{"compound": "intermetallic ZrPd4Zn3", "space_group": "R-3m, No. 166", "method": "DFT (r2SCAN)", "bare Drude plasma energy [eV]": 5.22, "smallest principal value of unscreened ħω_p [eV]": 4.60, "lowest bulk plasmon energy [eV]": 11.87, "total solar absorptance of an opaque surface [%]": 40, "visible light transmittance of a 10 nm film [%]": 28, "spectral width of the indefinite-permittivity range [eV]": 0.00}
{"compound": "intermetallic SrAu5In", "space_group": "I-4m2, No. 119", "method": "DFT (r2SCAN)", "bare Drude plasma energy [eV]": 4.62, "smallest principal value of unscreened ħω_p [eV]": 4.38, "plasmonic figure of merit −ε′/ε″ at 633 nm": 0.46, "total solar absorptance of an opaque surface [%]": 33, "visible light transmittance of a 10 nm film [%]": 26, "spectral width of the indefinite-permittivity range [eV]": 0.00}
{"compound": "intermetallic YZrGa", "space_group": "I4/mmm, No. 139", "method": "DFT (r2SCAN)", "bare Drude plasma energy [eV]": 3.10, "smallest principal value of unscreened ħω_p [eV]": 2.39, "lowest bulk plasmon energy [eV]": 14.15, "plasmonic figure of merit −ε′/ε″ at 633 nm": 0.47, "total solar absorptance of an opaque surface [%]": 43, "visible light transmittance of a 10 nm film [%]": 42}
{"compound": "LaYAsTe", "space_group": "R3m, No. 160", "method": "r2SCAN+rVV10", "bare Drude plasma energy [eV]": 3.82, "smallest principal value of unscreened ħω_p [eV]": 3.23, "lowest bulk plasmon energy [eV]": 1.46, "width of the transparency window above the plasmon [eV]": 0.00, "total solar absorptance of an opaque surface [%]": 63, "visible light transmittance of a 10 nm film [%]": 61}